DFT results

When YIn2GaN4 (Pmm2) is calculated with optB86b-vdW (remark: doubtful), the N(E) within ~0.2 eV of EF is 0.067 states/eV per atom. We ran DFT-LDA on Ni5Al3 (Cmmm) (-1% biaxial strain in the (001) plane) (remark: doubtful: the k-mesh, or the interpolation on it, may be too coarse) and found that its N(E) within ~0.2 eV of EF is 0.460 states/eV per atom. When ordered Cs0.5K0.5CaSb (Pmmm) is calculated with PW91, the N(E) within ~0.2 eV of EF is 0.285 states/eV per atom. When platinum is calculated with DFT (PBE), the N(E) within ~0.2 eV of EF is 1.907 states/eV per atom, the average band velocity magnitude at EF is 4.037 10⁵ m/s, the isotropically averaged Drude plasma energy is 8.469 eV and the direction-averaged ρλ is 3.582 10⁻¹⁶ Ω m². As measured, it has a plasma energy of 5.15 eV (fcc, optical).